Simulation summary

* monoclinic SrScO(AsO4) [C2/c]: r2SCAN meta-GGA calculated least direct gap 3.57 eV
* orthorhombic SrCoIn4 [Pmma]: r2SCAN meta-GGA magnetic moment 0.00 μB/atom
* monoclinic Y3In5S12 [P2_1/m]: r2SCAN meta-GGA elastic constant (C11) 122 GPa, elastic constant (C12) 48.0 GPa, elastic constant (C13) 50.1 GPa, elastic constant (C22) 123 GPa, elastic constant (C23) 30.0 GPa, elastic constant (C33) 97.1 GPa
* monoclinic Rb2ScNpSe4 [P2/m]: HSE06 hybrid DFT calculated least direct gap 1.46 eV
* tetragonal C5H4CuO4 [P4_12_12]: r²SCAN+rVV10 electrons per atom (filled shells, O 2p) 4.7, band centre from the valence band top (filled shells, O 2p) -4.13 eV
* monoclinic Ag5Se2F2 [C2/m]: r2SCAN meta-GGA volume 19.1 Å³/atom
* monoclinic Bi2SnF8 [C2/m]: r2SCAN meta-GGA electrons per atom (filled shells, Sn 5p) 0.6, band centre from the valence band top (filled shells, Sn 5p) -3.77 eV, electrons per atom (filled shells, F 2p) 5.6, band centre from the valence band top (filled shells, F 2p) -3.03 eV
* Ni15AlGe4 [P4/mmm]: r2SCAN meta-GGA states at the Fermi level 0.53 per eV per atom
* tetragonal BaMg2PdAl [P4/mmm]: r2SCAN meta-GGA interband ε2 (0.5 eV) 17, interband ε2 (0.75 eV) 20, interband ε2 (1 eV) 18, interband ε2 (1.25 eV) 14, interband ε2 (1.5 eV) 13, interband ε2 (2 eV) 17
* YSc2Zr3N6 [C2/m]: r2SCAN meta-GGA elastic constant (C46) 12.0 GPa
* triclinic C11H13N5O4S [P-1]: r²SCAN+rVV10 energy above hull 229 meV/atom, cohesive energy 4.78 eV/atom, density 1.63 g/cm³
* Sr5Mn3O12F [P63/m]: r²SCAN+U mean Bader basin volume (Sr) 16.9 Å³, mean Bader basin volume (Mn) 7.7 Å³, mean Bader basin volume (O) 15.9 Å³, mean Bader basin volume (F) 19.0 Å³